Simulation summary

Crystal; Symmetry; Case; Method; Work function [eV]; experimental value
Ti2CuN; P63/mmc; (10-10) surface; DFT (r2SCAN); 3.88; -
Nb2Sn5; F222; (0 0 1)-oriented surface; r2SCAN+rVV10; 4.39; -
Au2BaGe2; I4/mmm; (1 0 3)-oriented surface; DFT-PBE; 3.69; -
PaRu3; Pm-3m; (2 2 1)-oriented surface; DFT-PBE; 3.82; -
CaLuAu2; Fm-3m; (110) surface; DFT (r2SCAN); 3.17; -
Sc3Zr; I4/mmm; (1 0 0)-oriented surface; DFT-PBE; 3.03; -
D022 tantalum trialuminide; I4/mmm; (1 1 2)-oriented surface; r2SCAN+rVV10; 4.43; TaAl3 (phase not stated): work function = 3 eV (1500 K, approximate)
DyIrSi3; I4mm; (1 0 0)-oriented surface; DFT (r2SCAN); 4.33; -
fcc La; Fm-3m; (331) surface; DFT-PBE; 2.93; La (α, hexagonal, P63/mmc): work function = 3.5 eV
CsP2Pt2; I4/mmm; (0 0 1)-oriented surface; r2SCAN+rVV10; 0.74; -
Sc2Te10Zr3; C2/m; (0 0 1)-oriented surface; DFT-PBE; 5.40; -
HoSbTe; Cmcm; (0 1 0)-oriented surface; DFT-PBE; 5.35; -
YPb2; Cmcm; (130) surface; DFT-PBE; 3.61; -
C2MoTa; R-3m; (10-17)-oriented surface; r2SCAN+rVV10; 3.85; -
CsCl-type TlY; Pm-3m; (1 1 1)-oriented surface; DFT-PBE; 3.56; -
CsCl-type HfRu; -; (2 1 1)-oriented surface; DFT-PBE; 3.53; -
LaAgSi; I41md; (110) surface; r2SCAN+rVV10; 3.58; -
Zr2ReOs; Fm-3m; (110) surface; DFT (r2SCAN); 4.32; -
Pd2RbS2; I4/mmm; (1 0 1)-oriented surface; DFT (r2SCAN); 4.75; -
YbSi2 (ytterbium disilicide); I41/amd; (1 0 3)-oriented surface; r2SCAN+rVV10; 4.54; -
PtBe; P4/mmm; (102) surface; DFT-PBE; 4.88; -
AlPt2; Fm-3m; (1 1 0)-oriented surface; DFT-PBE; 5.00; -
tetragonal tungsten disilicide; -; (0 0 1)-oriented surface; DFT (r2SCAN); 4.60; WSi2 (I4/mmm): work function = 4.7 eV (approximate mid-value of reported values)
VW; Cmmm; (0 1 0)-oriented surface; r2SCAN+rVV10; 5.00; -
PbSe2; I4/mcm; (112) surface; r2SCAN+rVV10; 4.49; -
LaY; P63/mmc; (10-10) surface; DFT-PBE; 3.11; -
ZrIrSn; P-62m; (10-10) surface; DFT (r2SCAN); 3.95; -
Hf2Tl; P4/nmm; (001) surface; r2SCAN+rVV10; 4.83; -
YRhSb; Pnma; (101) surface; DFT (r2SCAN); 3.26; -
L10 MnNi; P4/mmm; (101) surface; DFT-PBE; 4.90; -
B2 InY; Pm-3m; (2 1 1)-oriented surface; DFT (r2SCAN); 3.28; -
BaH2Si; Pnma; (0 1 1)-oriented surface; r2SCAN+rVV10; 2.83; -